DFT results

At the r2SCAN+rVV10 on r2SCAN geometries level, an interstitial Zr impurity in hydrogenated silicon carbonitride dielectric (amorphous SiCN:H, [H] = 39 at.%) (charge 0, mean over cells) (remark: not checked against measurements; the glass is a bond-switching model; a lower path may be missing) shows an energy barrier to migrate 10 Å from the most stable site of 5.35 eV.

According to r2SCAN+rVV10 on r2SCAN geometries, interstitially incorporated Ni in amorphous In2O3 (charge +2, mean over cells) (remark: not checked against measurements; a learned potential made the glass; charge or spin leaves the guest in some cells; an electronic state is unsure) has an energy barrier to migrate 10 Å from the most stable site of 2.36 eV.

At the r²SCAN level, an interstitial Ba in porous organosilicate glass (SiCOH) (methyl:Si ratio 2:3) (charge +2, mean over cells) (remark: not checked against measurements; the glass is a bond-switching model) shows an energy barrier to migrate 10 Å from the most stable site of 1.44 eV.

According to HSE06 on r2SCAN geometries, interstitially incorporated Rh in amorphous Hf2Si2O5N2 (charge +1, mean over cells) (remark: not checked against measurements; a learned potential made the glass) has an energy barrier to migrate 10 Å from the most stable site of 2.04 eV.